With PET-OMat-S (machine-learned potential), we obtain for the neutral Hf vacancy in hafnium zirconium sulfide (Hf2ZrS6) [#164] (pure-element reservoirs, 36-atom supercell) (remark: doubtful: it includes the strain energy of another functional's geometry) a defect formation energy of 9.01 eV.
With DFT (LDA), we obtain for CdHgBeZnS4 [#8] a m_e* of 0.12 mₑ.
With SCAN, we obtain for Ga2AlBN2P2 [#6] (remark: doubtful: it includes the strain energy of another functional's geometry) a formation energy of -0.43 eV per atom.
Calculations on tin cadmium telluride (SnCdTe2) [#166] with DFT-PBE (remark: doubtful: it includes the strain energy of another functional's geometry) yield a formation energy of -0.25 eV per atom.